Computed values

We ran r2SCAN+rVV10//rev-vdW-DF2 on the reaction Cu(hfac)(cod)(g) + 2 Al(CH3CH(CH2)CH3)3(g) → CuAl2(s) + cod(g) + 3/5 CF2CCHCCF(g) + 11/10 CH3CH(CH3)CH3(g) + 49/10 CH3C(CH2)CH3(g) + 2 CO(g) + 21/5 HF(g) (cod: 1,5-cyclooctadiene, hfac: hexafluoroacetylacetonate) (remark: this method missed its lab check, putting depositions too far uphill) and found that its electronic reaction energy ΔE<sub>r</sub> is 6.43 eV, its ΔG at 200 °C with each gas at 1 bar is -2.47 eV, its ΔG at 300 °C with each gas at 1 bar is -4.18 eV and its ΔG at 400 °C with each gas at 1 bar is -5.89 eV. When the reaction Rh(EtCp)(cod)* → Rh(cod)* + (EtCp)* on Rh(111) precovered with 7.6 O per nm² (1.57 nm² cell, cod: 1,5-cyclooctadiene) is calculated with rev-vdW-DF2 (remark: this method missed its lab check on clean surfaces' barriers; the layer has a lower arrangement that the search missed; the layer rearranges into a higher form than its reference, and a lower one may exist; the search may have missed a lower arrangement of the layer; the clean surface's value is doubtful; the saddle is mainly another motion than the bond's breaking; it binds differently on the clean surface), the transition-state energy relative to that on the clean surface, both referenced to the gas phase is 0.82 eV. When the band of the skeletal bend at B bonded to two F and Mo (the higher in wavenumber of 2 such; one mode per cell) at the reacting site before the step F* + BF2* → BF3 (earlier: BF3 dissociates at its bond to F) on clean Mo(110) (cell area 1.1 nm²) is calculated with rev-vdW-DF2 (remark: not checked against measurements), the integrated IR absorption intensity per cell, polarised along the surface normal is 8.2 km/mol. We ran r2SCAN on polar o-HfO<sub>2</sub> with 6.25% of the cations replaced by Sn ((111) epitaxial film, biaxial strain of -2%, alloy modelled by one Hf<sub>30</sub>Sn<sub>2</sub>O<sub>64</sub> SQS, spatially uniform switching via a tetragonal structure) (remark: the same calculation in r2SCAN+rVV10 missed its lab check; real films switch at far lower fields) and found that its intrinsic coercive field for forward switching, from the steepest slope of the energy path is 12.0 MV/cm and its intrinsic switching field from the maximum slope of the energy path, backward is 12.0 MV/cm. We ran HSEsol on C on Al's site next to a vacancy of Al in α-Al2O3 in R-3c (in its lowest form at each charge) (remark: not checked against measurements) and found that its minimum principal component of the elastic dipole tensor, charge state -2, Fermi level at the valence band maximum (positive for expansion) is 7.0 eV, its middle of the three eigenvalues of the elastic dipole P, charge state q = -2, Fermi level pinned at the VBM, P > 0 for expansion is 10.2 eV and its largest elastic dipole eigenvalue at charge -2, Fermi energy at the valence-band maximum (positive if the lattice expands) is 10.2 eV. We ran LAK on r2SCAN geometries on an O atom (bonded to 1 In and 2 Ga; 2.68 Å from the defect) at an O vacancy with one H 3.0 Å away (charge -1; as H on metal; the missing O was bonded to 2 Ga and 1 Zn; the metals nearest to the vacant site are Zn at 1.8 Å, In at 2.0 Å, In at 2.5 Å, Ga at 3.3 Å and Ga at 3.5 Å) in amorphous 2:3:1 indium-gallium-zinc oxide (remark: such values missed their lab check; a learned potential made the glass; metals trap two of the electrons, and in HSE06 such forms are almost never as stable as charge +1; includes a lasting rearrangement of the glass) and found that its ¹⁷O QCC (C_Q) is 4.83 MHz. When migration of the Cr interstitial in bromellite (BeO) (path: the lowest for long-range travel within one plane, charge +3) is calculated with PBEsol (remark: a rival form or path lies close; the supercell may bias an open shell's anisotropy; not checked against measurements), the lowest eigenvalue of the saddle-point elastic dipole tensor relative to the orientation-averaged ground state (positive for lattice expansion) is -7.7 eV, the middle eigenvalue of ΔP = P<sub>saddle</sub> − ⟨P<sub>ground</sub> state⟩, with ⟨ ⟩ the average over orientations (positive for lattice expansion) is 0.6 eV and the highest principal value of the activation elastic dipole tensor (saddle point minus orientation-averaged ground state, positive for expansion) is 4.9 eV. We ran PBEsol ΔSCF on r2SCAN+rVV10 geometries on a surface Cu atom (bonded to 9 Cu, and to P of the adsorbate; 0.1 Å above the adsorbate-free surface's top heavy atom) beside intact adsorbed PF3 on clean Cu(111) (θ = 1.14 nm⁻²) (remark: its lab check passed, but had no case like this) and found that its Cu 2p3/2 BE (vs. E<sub>F</sub>, one-point calibration to experiment) is 933.43 eV and its copper 2p3/2 core-electron binding energy shift (ΔCEBE) from the same level in the substrate is 0.62 eV. When Rh migration by the vacancy mechanism in Ni2Si in Pnma (on Ni's site, paired with a vacancy of Ni, axes b < a < c) is calculated with PBEsol on r2SCAN geometries (remark: not checked against measurements), the solute–vacancy binding energy (positive = attractive) is 0.05 eV. When a Ru atom (bonded to 3 Ti of the surface) of reacted RuO4 (split into Ru (on Ti) and 4 × O (on Ti)) on bare TiN(111), ending in Ti (θ = 1.08 nm⁻²) is calculated with r2SCAN ΔSCF on r2SCAN+rVV10 geometries (remark: not checked against measurements; other products may be lower; less sure for a transition metal in a compound), the E<sub>B</sub>(Ru 3d5/2) + Φ(adsorbate-free surface) − E<sub>B</sub>(Ru 3d5/2 of Ru bonded to 4 O in gas-phase RuO<sub>4</sub>) is -12.07 eV, the ruthenium 3d5/2 chemical shift (initial-state part, relative to ruthenium bonded to 4 O in RuO<sub>4</sub> vapour, after adding the work function of the surface without adsorbates) is -7.99 eV and the final-state (FS) term of the Ru 3d5/2 CLS (ref. Ru bound to 4 O in RuO<sub>4</sub> gas, adsorbate-free surface WF added) is -4.08 eV. When the band of the antisymmetric N-H stretch of weakly hydrogen-bonded NH2 bonded to Si (3 modes per cell) at the reacting site before the step N-H* + Si(nPr)(OMe)3 → N-Si(nPr)(OMe)2* + MeOH on β-Si3N4(0001) with 6.0 NH2 and 6.0 NH per nm² (1.5 nm² cell) is calculated with PBEsol (remark: not checked against measurements; rough, from few k-points), the infrared band strength per cell, summed over the two in-plane axes is 110 km/mol. When substitutional hafnium on an ruthenium site in a-Ru<sub>80</sub>P<sub>20</sub> (sample mean, one value per site) is calculated with RPBE on r2SCAN geometries (remark: not checked against measurements; a learned potential made the glass; sites were chosen for an easy hop of the host's atom), the energy gained on bringing a Ru vacancy from far away to a neighbouring site is 0.28 eV.